Calculated properties

When the gas-phase dissociative ionization e⁻ + PtMe3 → PtMe2 + CH3⁺ + 2 e⁻ is calculated with ωB97M-V//ωB97X-D3(BJ) (remark: not checked against measurements), the thermochemical threshold energy at 0 K is 11.04 eV. We ran ωB97M-V//ωB97X-D3(BJ) on Cl atom elimination from SnCl$_{3}$(OH) upon gas-phase electron capture to leave the SnCl$_{2}$(OH)⁻ anion (remark: not checked against measurements) and found that its thermochemical threshold energy at 0 K is -0.22 eV. We ran B2GP-PLYP-D3(BJ)//ωB97X-D3(BJ) on e + SiFCl$_{2}$I → I + SiFCl$_{2}$+ + 2e (dissociative ionization, gas phase) (remark: not checked against measurements) and found that its thermochemical threshold energy at 0 K is 11.30 eV. When the I⁻ + MoO$_{2}$⁺ ion-pair channel of gas-phase MoO$_{2}$I under electron impact is calculated with PBE0-D3(BJ)//ωB97X-D3(BJ) (remark: not checked against measurements), the thermochemical threshold energy at 0 K is 8.92 eV. We ran B2GP-PLYP-D3(BJ)//ωB97X-D3(BJ) on dissociative electron capture by gaseous SiF$_{4}$ to give SiF$_{3}$ + F⁻ (remark: not checked against measurements) and found that its thermochemical threshold energy at 0 K is 3.59 eV. We ran ωB97M-V//ωB97X-D3(BJ) on the gas-phase electron-impact dissociative ionization SiHFBr$_{2}$ + e⁻ → Br⁺ + SiHFBr + 2e⁻ (remark: not checked against measurements) and found that its thermochemical threshold energy at 0 K is 15.75 eV. When gas-phase dissociative attachment (e + ZnCl(OSiH$_{3}$) → SiH$_{3}$O⁻ + ZnCl) is calculated with r2SCAN-D4//ωB97X-D3(BJ) (remark: not checked against measurements), the thermochemical threshold energy at 0 K is 1.09 eV. We ran CCSD(T)//ωB97X-D3(BJ) on the gas-phase dissociative electron attachment e⁻ + GaH2(OiPr) → GaH(OiPr) + H⁻ (remark: not checked against measurements) and found that its thermochemical threshold energy at 0 K is 2.70 eV. When the gas-phase DEA reaction CF$_{3}$CH=CF$_{2}$ + e⁻ → CF$_{3}$CHCF + F⁻ (parent molecule: 1,1,3,3,3-pentafluoropropene) is calculated with PBE0-D3(BJ)//ωB97X-D3(BJ) (remark: not checked against measurements), the thermochemical threshold energy at 0 K is 2.18 eV. When the gas-phase dissociative ionization e⁻ + GeH3(tBu) → GeH2(tBu)⁺ + H + 2 e⁻ is calculated with PBE0-D3(BJ)//ωB97X-D3(BJ) (remark: not checked against measurements), the thermochemical threshold energy at 0 K is 10.40 eV. We ran r2SCAN-D4//ωB97X-D3(BJ) on dissociative electron ionisation of an isolated W(C$_{2}$H$_{4}$)(CO)$_{5}$ molecule into W(C$_{2}$H$_{4}$)(CO)$_{4}$⁺, neutral CO and 2 outgoing electrons (remark: not checked against measurements) and found that its thermochemical threshold energy at 0 K is 9.69 eV. When the gas-phase dissociative ionization e⁻ + MoO2(Me-amd) → MoO2⁺ + Me-amd + 2 e⁻ (Me-amd: N,N'-dimethylacetamidinato) is calculated with r2SCAN-D4//ωB97X-D3(BJ) (remark: not checked against measurements), the thermochemical threshold energy at 0 K is 13.54 eV.